Computed values

r²SCAN run on W4Ga (space group Cmme) finished: magnetic moment = 0.00 μB per atom
r2SCAN+rVV10 run on BaGeF6 (space group R-3m) finished: magnetic moment = 0.00 μB per atom
r²SCAN run on Ni26IrPt4AuGe30BAs (space group Pm) finished: magnetic moment = 0.00 μB per atom
r2SCAN+rVV10 run on ordered PtTe1.5S0.5 (space group P-3m1) finished: magnetic moment = 0.00 μB per atom
r²SCAN run on Mn5AlB6 (space group Pmmm) finished: magnetic moment = 0.00 μB per atom
r²SCAN run on Zr2Ta4C5 (space group C2/m) finished: magnetic moment = 0.00 μB per atom
r2SCAN+rVV10 run on Cs3Sr2F7 (space group I4/mmm) finished: magnetic moment = 0.00 μB per atom
r2SCAN+rVV10 run on AlNbBr8 (space group Cmcm) finished: magnetic moment = 0.00 μB per atom
PBE0 run on TcSi23O48 (space group C2) (remark: the magnetic order is undecided) finished: magnetic moment = 0.04 μB per atom
r²SCAN run on TlCu4S3 (space group P4/mmm) finished: magnetic moment = 0.00 μB per atom
r²SCAN run on SrSnNb4O12 (space group P-1) finished: magnetic moment = 0.00 μB per atom
r²SCAN run on pyrochlore Pb2Ru2O7 finished: magnetic moment = 0.00 μB per atom
r²SCAN run on Ni3ZnB (space group Pm-3m) finished: magnetic moment = 0.00 μB per atom
r2SCAN+rVV10 run on Cs2ZnTiSe4 (space group Fddd) finished: magnetic moment = 0.00 μB per atom
r2SCAN+rVV10 run on MgMo3S4 (space group P1) finished: magnetic moment = 0.00 μB per atom
r²SCAN run on RbInO2 (space group Pna2_1) finished: magnetic moment = 0.00 μB per atom